r2SCAN+U run on Cs₂Cu₃CoF₁₀ (P1̄) finished: average electron effective mass = 6.30 m0
r²SCAN run on SrGaPaO₅ (C2/c) finished: average electron effective mass = 47.00 m0